Computed values

Formula	Symmetry	Case	Method	Remark	Result
TiO₂:In,Sb (rutile, 1 In_Ti + 1 Sb_Ti in 8 f.u.)	-	most stable configuration found, fully relaxed cell, monoclinic Cm, parent rutile axes with a ≤ b, monodomain, constant strain, T = 0 K	GGA-PBEsol	the same calculation in r2SCAN+rVV10 missed its lab check; the cell is polar, so this may be a frozen ferroelectric's response; undoped rutile TiO2 comes out much too soft	Tr(ε_static)/3 103; static dielectric tensor component εaa 81.7; zero-frequency dielectric constant for E ∥ b 81.7; static k value in the c direction 145
p(2×2)-O/Ir(111) (0.25 ML, fcc hollow)	-	Br atom (bonded to H, and to Ir of the surface; donating an H bond to O) of intact adsorbed HBr, at a coverage of 0.98/nm²	RPBE ΔSCF on r²SCAN+rVV10 geometries	not checked against measurements; at best metastable, as a reacted form is lower	Br 3d5/2 core-level shift (CLS) from Br bound to H in gas-phase HBr after conversion to the vacuum scale by adding the adsorbate-free surface's work function -1.60 eV
pristine Ru(0001)	-	reaction Ru(chd)(CO)3 → C9H7O3Ru* + H* (by C-H scission; Ru(chd)(CO)3 = tricarbonyl(1,3-cyclohexadiene)ruthenium) at a full inhibitor layer of acetylacetone (enol) (bound by Hacac → C5H7O2* + ½ H2; 2.5 per nm²), less one molecule per cell,, supercell area 1.57 nm², p_gas = 10 Pa	transition-state theory on optB88-vdW//r²SCAN+rVV10	not checked against measurements; with estimated vibrations	Arrhenius activation energy of the surface reaction starting from the adsorbed state at 250 °C 1.13 eV; log10 of the forward rate constant from the adsorbed state (s⁻¹) at 250 °C 2.2; decadic logarithm of the reverse reaction rate constant, k in s⁻¹, at 250 °C 5.1; log10 of the reactive sticking coefficient at 250 °C 0.0
amorphous Ga-Zn oxide (Ga:Zn = 2:1)	-	O atom (bonded to 2 Ga and 2 Zn; 3.81 Å from the defect) at an O vacancy holding one H (charge -1; as H on metal; the missing O was bonded to 3 Ga; nearest metals Ga at 1.4 Å, Ga at 1.6 Å, Ga at 2.2 Å, Ga at 3.4 Å and Zn at 3.4 Å)	HSE06 on r²SCAN geometries	such values missed their lab check; a learned potential made the glass; metals trap two of the electrons, and in HSE06 such forms are almost never as stable as charge +1	oxygen-17 quadrupolar coupling C_Q 3.87 MHz
amorphous In-Ga-Zn oxide (In:Ga:Zn = 3:1:2)	-	metal with a share of the trapped electrons at interstitial H (charge -1; with two electrons trapped on metals)	HSE06 on r²SCAN geometries	such values missed their lab check, which had only other elements; a learned potential made the glass; most sites may ionize in a larger cell; some sites aren't minima in HSE06; some sites include a lasting rearrangement of the glass; most sites are probably less stable than at charge +1	¹¹⁵In NMR quadrupolar coupling magnitude abs(C_Q), averaged over 28 In sites 285 MHz; ¹¹⁵In quadrupole coupling e²qQ/h (C_Q), smallest magnitude among 28 sites occupied by In 98 MHz; ¹¹⁵In nuclear quadrupole coupling constant C_Q (absolute value, maximum over 28 indium sites) 443 MHz; SD (1σ) of abs(C_Q) for ¹¹⁵In over 28 In sites 91 MHz; absolute value of C_Q(¹¹⁵In), averaged over the 10 sites with 3-fold oxygen coordination 356 MHz; absolute value of C_Q(¹¹⁵In), averaged over the 12 sites with 4-fold oxygen coordination 283 MHz
zinc-blende GeSi	F4̄3m, #216	Al_Si	HSE	may be too deep; not checked against measurements	(0/-1) defect level above the top of the valence band 0.14 eV; (0/-1) defect level below the bottom of the conduction band 0.96 eV
the aqueous oxidation of the Ge-S bond of GeH2(OH)-SGeH3 (a cluster model of GeS2) by Br2	-	3 further explicit waters, etchant at 1 mol/L, multistep oxidation	r²SCAN-D4/SMD//B3LYP-D4	this method missed its lab check; in ωB97M-V/SMD it lies below a neighboring minimum, so is no barrier from that side	relative Gibbs energy of the third transition state (hydrogen transfer, 25 °C, separated reactants = 0) -41.4 kJ/mol
gas-phase dissociative ionization e⁻ + OSiMe3 → Si(O)Me2 + CH3⁺ + 2 e⁻	-	parent molecule: trimethylsiloxyl radical	r²SCAN-D4//ωB97X-D3(BJ)	not checked against measurements	thermochemical threshold at 0 K 11.21 eV
interstitial oxygen in amorphous InGaZnO₄ quenched at 270 K/ps	-	site that forms a peroxide in charge state 0, with one O bonded to Zn at 1.94 and 1.98 Å and the other to Zn at 1.93 Å and In at 2.15 Å	HISS	a learned potential made the glass; not checked against measurements, and a related check on crystals missed; a single hole may be bound too weakly; one site in one model	(0/-1) defect level below the bottom of the conduction band 1.09 eV; (-1/-2) defect level below the bottom of the conduction band 1.01 eV; (0/-1) defect level above the top of the valence band 2.16 eV; (-1/-2) defect level above the top of the valence band 2.24 eV
the gas-phase reaction MoOF4 + cyclo[CH2SiH2CH2SiH2] → MoO(CH2SiH2CH2SiH2F)F3	-	second reactant: a molecular model of a carbosilane ring of two Si; surface modeled: a low-k organosilicate	r²SCAN-D4//ωB97X-D3(BJ)	not checked against measurements	ΔHr(T = 298 K) -102.9 kJ/mol
[Co(C₄H₄O₆)(H₂O)₄]+ in aqueous media	-	octahedral, singlet, ligand bound by 1 alcohol O and 1 carboxyl O, protonated at alcohol O and carboxyl O; ligand, in any protonation state: L-tartrate	ωB97M-V/SMD//B3LYP-D4 with no outer waters	-	q_IAO(Co) 1.46 e; intrinsic atomic orbital charge on the L-tartrate ligand -1.15 e; mean IAO charge of the aqua ligands 0.17 e; net atomic charge of the most positive H from IAO population analysis 0.447 e
homonuclear pair of neutral lithium atoms in isolation	-	lowest-energy electronic solution found, vs. two non-interacting atoms	scalar-relativistic MP2	not checked against measurements	energy relative to the separated atoms at R = 0.05 Å 2025.1 eV; energy relative to the separated atoms at R = 0.07 Å 1318.4 eV; energy relative to the separated atoms at R = 0.1 Å 812.9 eV; energy relative to the separated atoms at R = 0.125 Å 591.6 eV; energy relative to the separated atoms at R = 0.15 Å 452.4 eV; energy relative to the separated atoms at R = 0.2 Å 291.8 eV
an O vacancy in amorphous In-Ga-Zn oxide (In:Ga:Zn = 1:3:2)	-	168-atom sample no. 2	HSE06 (relaxed in HSE06)	a learned potential made the glass; not checked against measurements; the RPA puts such levels lower in energy; corrected for the glass's own relaxation	defect level +2/0 below EC (positive = below the CBM), with each charge state at its minimum-energy site -0.03 eV
diamond cubic Si	Fd-3m	Au on Si's site next to interstitial H, net spin 2 μB at charge 0 and 1 μB at charge -1	HSE	the spin is unsure; such values missed their lab check	lattice relaxation energy in charge state 0, starting from the relaxed structure of charge state -1 0.19 eV; lattice relaxation energy in charge state -1, starting from the relaxed structure of charge state 0 0.18 eV
NH3 adsorbed on Pt(111)	-	-	RPBE//rev-vdW-DF2	the same calculation in rev-vdW-DF2 missed its lab check	Ead (negative = bound) -0.62 eV
bimolecular gas-phase abstraction step SiH₃ + NbF₅ → SiH₃F + NbF₄	-	-	ωB97M-V//ωB97X-D3(BJ)	this method missed its lab check on activation energies	H(TS) − H(separated reactants) at 298 K on the doublet (S = 1/2) surface -0.8 kJ/mol
polar orthorhombic (Pca21) HfO2 with Gd on 12.5% of the cation sites and Ta on 12.5% of the cation sites	-	stress-free, one quasi-random Hf24Gd4Ta4O64 cell	r²SCAN+rVV10	not checked against measurements	unit-cell edge length a 5.257 Å; b 5.054 Å; c-axis lattice parameter 5.079 Å
Zr(OEt)4 adsorbed on hydroxylated α-Al2O3(0001), with 15.3 bridging OH per nm²	-	adsorbed as the whole molecule, 0.73 per square nanometre	HSE06-D3//r²SCAN+rVV10	not checked against measurements; counts from the monomer, though the vapour can be largely dimers	energy of adsorption, negative when adsorption is favorable -2.06 eV
product complex of the gas-phase silylation Al(CH3CH(CH3)O)(CH3)2 + Si2H6 → Al(CH3CH(CH3)O)(SiH3)(CH3) + SiH3CH3	-	2S+1 = 1	PBE0-D3(BJ)//ωB97X-D3(BJ)	not checked against measurements	enthalpy change from the free reactants at 298 K -30.5 kJ/mol
interstitial oxygen in amorphous indium zinc oxide (In:Zn = 5:1)	-	at a site where it relaxes in charge state 0 to a peroxide ion, with O–In bonds of 2.16 and 2.24 Å on one O and 2.16 and 2.28 Å on the other	DD-PBE0	a learned potential made the glass; not checked against measurements, and a related check on crystals missed; one site in one model; includes a lasting rearrangement of the glass	(0/-2) defect level below the bottom of the conduction band 0.62 eV; (0/-2) defect level above the top of the valence band 1.76 eV
amorphous SiO2 with 4.1 OH per nm²	-	reaction W(CO)6 → W(CO)5* + CO, 1.45 nm² cell, gas at 10 Pa	transition-state theory on HSE06-D3(BJ)//r²SCAN+rVV10	r2SCAN+rVV10 missed its lab check on sticking probabilities; one patch of a glass that a learned potential made; the slab has a lower form	log10 of the net turnover frequency in s⁻¹ at 150 °C, neglecting competing reactions -6.7; log10 of the net turnover frequency in s⁻¹ at 250 °C, neglecting competing reactions -5.5; log10 of the net turnover frequency in s⁻¹ at 350 °C, neglecting competing reactions -4.7; log10 of the net turnover frequency in s⁻¹ at 450 °C, neglecting competing reactions -4.1
intact N₂ molecule in the interstitial space of amorphous In–Ga–Zn oxide (In/Ga/Zn = 3/1/1)	-	next to a cavity, relaxed structure at charge 0: N₂ molecule bound to In through one N at 2.59 Å, other N not metal-bound, EF at CBM, vs. N₂(g)	HSE06 (relaxed in HSE06)	a learned potential made the glass; not checked against measurements; without dispersion; one site in one model	formation energy of the defect in the 0 charge state 1.70 eV
the gas-phase ligand exchange Al(C2H5)3 + AlH3 → AlH(C2H5)2 + AlH2(C2H5)	-	-	ωB97X-D3(BJ)	-	distance between the newly bonded Al and H atoms in the first product 1.60 Å; Al-H Mayer BO (bond formed, product 1) 0.95; Hirshfeld partial charge on the Al atom of the first product 0.54 e; r_Al–C (new bond in product 2) 1.95 Å; MBO of the newly formed Al–C bond in product 2 1.03; Hirshfeld atomic charge of Al in the second reaction product 0.51 e
freestanding (101)-oriented ZrO₂ thin film 8 cation layers thick, cut from the ferroelectric orthorhombic Pca2_1 phase	-	polar axis along c, 2 H₂O adsorbed on each surface per 37 Å² cell	LDA on r²SCAN+rVV10 geometries	not checked against measurements; includes the effect of the field from its faces' net charge; it may have no barrier to the lower form; only metastable	surface excess energy per unit area relative to the parent crystal and gaseous H₂O at 0 K, averaged over both sides 0.317 J/m^2; relative energy ΔE taking the bulk m-phase (P21/c) and isolated H₂O at 0 K as zero 131.8 meV per cation
pristine Mo(110)	-	tricarbonyl(cycloheptatriene)molybdenum adsorbed on a full inhibitor layer of bis(dimethylamino)dimethylsilane (bound by SiMe2(NMe2)2 → SiC6H17N2* + ½ H2; 2.0 per nm²), A = 1.54 nm² per cell	r²SCAN+rVV10	not checked against measurements; it binds more strongly between the inhibitors	molecular E_ads, negative for exothermic adsorption -0.72 eV
dissociation of adsorbed AlH₂F into adsorbed AlH₂ and F on the Al/Rh-terminated RhAl(110) surface	-	-	r²SCAN+rVV10//rev-vdW-DF2	this method puts whole depositions too far uphill	reaction energy with each species adsorbed separately 1.36 eV
gas-phase reaction InH2(vinyl) → InH + C2H4	-	-	transition-state theory on r²SCAN-D4//PBE0-D3(BJ)	not checked against measurements	log10[k∞(200 °C)/s⁻¹] -8.9; log10[k∞(300 °C)/s⁻¹] -5.0; log10[k∞(400 °C)/s⁻¹] -2.3
freestanding (001)-oriented Hf₀.₅Zr₀.₅O₂ thin film 6 cation layers thick, cut from the ferroelectric orthorhombic Pca2_1 phase	-	[001] polar axis, alternating Hf/Zr cation planes, OH⁻ adsorption on the positive face and H⁺ adsorption on the negative face, 2 of each per 53 Å² (1×2) cell	r²SCAN+rVV10	not checked against measurements; rough, as the bare film leaves this phase	ΔE per surface charge pair added by H₂O uptake, vs. the bare slab (negative if favorable) -1.741 eV
dication [Cu(C₂H₃N₃)(H₂O)₅]²⁺ in water	-	octahedral, doublet, ligand bound by 1 ring N, protonated at ring N; ligand, in any protonation state: 1,2,4-triazole	B3LYP-D4/C-PCM with no outer waters	-	length of the O–H bond to the most positive H atom 0.973 Å; E_ZPE 482.5 kJ/mol; coordination number of Cu 6
Ag	Fm-3m	cleavage through a sheet of Ge on Ag sites in the (111) plane, 3.42 Ge per nm² or 1 per 4 primitive cells of the plane, neutral cell, cut between atomic planes 2.37 Å apart	r²SCAN	-	unrelaxed separation energy at an opening displacement of 0.25 Å 0.139 J/m^2; unrelaxed separation energy at an opening displacement of 0.45 Å 0.345 J/m^2; unrelaxed separation energy at an opening displacement of 0.5 Å 0.400 J/m^2; unrelaxed separation energy at an opening displacement of 0.65 Å 0.564 J/m^2; unrelaxed separation energy at an opening displacement of 0.9 Å 0.814 J/m^2; unrelaxed separation energy at an opening displacement of 1.4 Å 1.189 J/m^2
amorphous Si₃N₄ film surface with NH₂ and NH site densities of 4.3 and 4.3 nm⁻², respectively	-	reaction N-H* + Hf(NEtMe)4 → N-Hf(NEtMe)3* + HNEtMe (Hf(NEtMe)4 = tetrakis(ethylmethylamido)hafnium) at a full inhibitor layer of acetylacetone (enol) (bound by Hacac + NH2* → C5H7O2* + NH3; 3.4 per nm²), less one molecule per cell,, A = 1.16 nm² per cell	rev-vdW-DF2//r²SCAN+rVV10	not checked against measurements; crowded by its periodic images; from a constrained structure, not a true saddle; its edge-sharing tetrahedra may be unusually reactive; one patch of a glass that a learned potential made; the slab has a lower form	activation energy from the adsorbed state 2.68 eV
antipolar Hf₀.₅Zr₀.₅O₂ (orthorhombic, Pbca, No. 61) with cation-site occupancies of 6.25% Gd and 3.12% Ge and a compensating O-site vacancy fraction of 1.56%	-	stress-free, Zr₁₅Hf₁₄Gd₂GeO₆₃ SQS supercell, one configuration	DFT-LDA	not checked against measurements	shortest axis of the pseudocubic unit cell 4.996 Å; pseudocubic lattice parameter bpc, with apc ≤ bpc ≤ cpc 5.021 Å; pseudocubic long-axis length 5.203 Å